Simulation summary

At the ωB97M-V/SMD//B3LYP-D4 with no outer waters level, the [Zn(C$_3$H$_4$N$_2$)(OH)(H$_2$O)$_3$]⁺ cation in water (trigonal bipyramidal, singlet, ligand bound by 1 ring N, protonated at ring N; ligand, in any protonation state: imidazole) shows a Zn charge in Knizia's intrinsic atomic orbital scheme of 1.54 e, an intrinsic atomic orbital charge on the imidazole ligand of 0.12 e, a mean q$_{IAO}$ per H₂O ligand of 0.06 e, a hydroxo ligand charge q(OH) from IAO population analysis of -0.83 e and an intrinsic atomic orbital (IAO) charge of the most positive hydrogen of 0.435 e. At the ωB97M-V/SMD//B3LYP-D4 with no outer waters level, the [Zn(H$_2$PO$_4$)(H$_2$O)$_5$]⁺ cation in water (octahedral, singlet, ligand bound by 1 phosphoryl O, protonated at phosphoryl O ×2; ligand, in any protonation state: phosphate) shows a Zn charge in Knizia's intrinsic atomic orbital scheme of 1.57 e, an IAO charge on the H$_2$PO$_4$ ligand of -0.80 e, a mean q$_{IAO}$ per H₂O ligand of 0.05 e and an intrinsic atomic orbital (IAO) charge of the most positive hydrogen of 0.438 e. According to ωB97M-V/SMD//B3LYP-D4 with no outer waters, aqueous [Zn(C2O4)(OH)(H2O)2]⁻ (distorted trigonal bipyramidal, singlet, ligand bound by 2 carboxyl O; ligand, in any protonation state: oxalate) has a Zn charge in Knizia's intrinsic atomic orbital scheme of 1.55 e, an intrinsic atomic orbital charge on the oxalate ligand of -1.83 e, a mean q$_{IAO}$ per H₂O ligand of 0.06 e, a hydroxo ligand charge q(OH) from IAO population analysis of -0.84 e and an intrinsic atomic orbital (IAO) charge of the most positive hydrogen of 0.434 e. At the ωB97M-V/SMD//B3LYP-D4 with no outer waters level, the [Zn(C$_7$H$_5$O$_2$)(H$_2$O)$_5$]⁺ cation in water (octahedral, singlet, ligand bound by 1 carboxyl O; ligand, in any protonation state: benzoate) shows a Zn charge in Knizia's intrinsic atomic orbital scheme of 1.56 e, an intrinsic atomic orbital charge on the benzoate ligand of -0.78 e, a mean q$_{IAO}$ per H₂O ligand of 0.04 e and an intrinsic atomic orbital (IAO) charge of the most positive hydrogen of 0.434 e. According to ωB97M-V/SMD//B3LYP-D4 with no outer waters, [ZnCl$_3$(H$_2$O)]⁻(aq) (four-coordinate tetrahedral, total spin 0) has a Zn charge in Knizia's intrinsic atomic orbital scheme of 1.43 e, an IAO atomic charge averaged over the Cl ligands of -0.83 e, a q$_{IAO}$(H2O ligand) of 0.06 e and an intrinsic atomic orbital (IAO) charge of the most positive hydrogen of 0.435 e. According to ωB97M-V/SMD//B3LYP-D4 with no outer waters, [Zn(NH$_2$OH)(H$_2$O)$_5$]²⁺ in aqueous solution (octahedral, singlet, ligand bound by 1 amine N, protonated at O on N; ligand, in any protonation state: hydroxylamine) (remark: a structure keeps a stray imaginary mode) has a Zn charge in Knizia's intrinsic atomic orbital scheme of 1.57 e, an IAO charge on the NH$_2$OH ligand of 0.12 e, a mean q$_{IAO}$ per H₂O ligand of 0.06 e and an intrinsic atomic orbital (IAO) charge of the most positive hydrogen of 0.436 e. At the ωB97M-V/SMD//B3LYP-D4 with no outer waters level, the [Zn(CHO$_2$)(H$_2$O)$_5$]⁺ cation in water (octahedral, singlet, ligand bound by 1 carboxyl O; ligand, in any protonation state: formate) shows a Zn charge in Knizia's intrinsic atomic orbital scheme of 1.56 e, an IAO charge on the CHO$_2$ ligand of -0.79 e, a mean q$_{IAO}$ per H₂O ligand of 0.05 e and an intrinsic atomic orbital (IAO) charge of the most positive hydrogen of 0.434 e. At the ωB97M-V/SMD//B3LYP-D4 with no outer waters level, [Zn(C$_2$O$_4$)(H$_2$O)$_4$]⁰(aq) (octahedral, singlet, ligand bound by 2 carboxyl O; ligand, in any protonation state: oxalate) shows a Zn charge in Knizia's intrinsic atomic orbital scheme of 1.57 e, an intrinsic atomic orbital charge on the oxalate ligand of -1.82 e, a mean q$_{IAO}$ per H₂O ligand of 0.06 e and an intrinsic atomic orbital (IAO) charge of the most positive hydrogen of 0.434 e. According to ωB97M-V/SMD//B3LYP-D4 with no outer waters, aqueous [Zn(C2H3O3)(H2O)4]⁺ (octahedral, singlet, ligand bound by 1 alcohol OH and 1 carboxyl O, protonated at coordinated alcohol O; ligand, in any protonation state: glycolate) has a Zn charge in Knizia's intrinsic atomic orbital scheme of 1.57 e, an intrinsic atomic orbital charge on the glycolate ligand of -0.84 e, a mean q$_{IAO}$ per H₂O ligand of 0.07 e and an intrinsic atomic orbital (IAO) charge of the most positive hydrogen of 0.437 e. At the ωB97M-V/SMD//B3LYP-D4 with no outer waters level, [ZnCl(OH)(H$_2$O)$_2$]⁰(aq) (distorted tetrahedral, singlet) shows a Zn charge in Knizia's intrinsic atomic orbital scheme of 1.51 e, a net charge on the Cl ligand from IAO population analysis of -0.81 e, a mean q$_{IAO}$ per H₂O ligand of 0.06 e, a hydroxo ligand charge q(OH) from IAO population analysis of -0.83 e and an intrinsic atomic orbital (IAO) charge of the most positive hydrogen of 0.440 e. According to ωB97M-V/SMD//B3LYP-D4 with no outer waters, [Zn(NO$_3$)$_2$(H$_2$O)$_4$]⁰(aq) (octahedral, singlet, ligand bound by 2 O; ligand, in any protonation state: nitrate) has a Zn charge in Knizia's intrinsic atomic orbital scheme of 1.57 e, an average net charge per NO$_3$ ligand from IAO population analysis of -0.86 e, a mean q$_{IAO}$ per H₂O ligand of 0.04 e and an intrinsic atomic orbital (IAO) charge of the most positive hydrogen of 0.435 e. At the ωB97M-V/SMD//B3LYP-D4 with no outer waters level, [Zn(NH$_3$)$_6$]²⁺ in aqueous solution (singlet state, octahedral geometry) shows a Zn charge in Knizia's intrinsic atomic orbital scheme of 1.52 e, a mean IAO charge per ammine ligand of 0.08 e and an intrinsic atomic orbital (IAO) charge of the most positive hydrogen of 0.324 e. According to ωB97M-V/SMD//B3LYP-D4 with no outer waters, the [Zn(C$_2$H$_3$O$_2$)(H$_2$O)$_5$]⁺ cation in water (octahedral, singlet, ligand bound by 1 carboxyl O; ligand, in any protonation state: acetate) has a Zn charge in Knizia's intrinsic atomic orbital scheme of 1.56 e, an intrinsic atomic orbital charge on the acetate ligand of -0.78 e, a mean q$_{IAO}$ per H₂O ligand of 0.04 e and an intrinsic atomic orbital (IAO) charge of the most positive hydrogen of 0.434 e. At the ωB97M-V/SMD//B3LYP-D4 with no outer waters level, [ZnCl$_2$(H$_2$O)$_2$]⁰(aq) (four-coordinate tetrahedral, total spin 0) shows a Zn charge in Knizia's intrinsic atomic orbital scheme of 1.47 e, an IAO atomic charge averaged over the Cl ligands of -0.81 e, a mean q$_{IAO}$ per H₂O ligand of 0.07 e and an intrinsic atomic orbital (IAO) charge of the most positive hydrogen of 0.441 e. According to ωB97M-V/SMD//B3LYP-D4 with no outer waters, [Zn(NH$_3$)$_5$]²⁺ in aqueous solution (singlet, trigonal-bipyramidal structure) has a Zn charge in Knizia's intrinsic atomic orbital scheme of 1.52 e, a mean IAO charge per ammine ligand of 0.10 e and an intrinsic atomic orbital (IAO) charge of the most positive hydrogen of 0.337 e.